DFT results

Co3NiSb3As5 (space group Pm) was studied in PET-OMat-S (machine-learned potential), where its formation enthalpy equals -0.2 eV per atom.
Within PBE+D3, LuInGa2O6 (space group P-3m1) (-1% biaxial strain in the (0001) plane) is found to have a strain energy of 2.001 meV per atom and a mean in-plane stress σ$_∥$ (positive = tensile) of -2.650 GPa.